First-principles data

We ran r²SCAN+rVV10 on a Cd-for-Ga substitution in GaSb-I and found that its shortest Cd–Sb separation, defect charge -1 is 2.72 Å and its magnitude of the Cd displacement from its lattice site for defect charge -1 is 0.01 Å.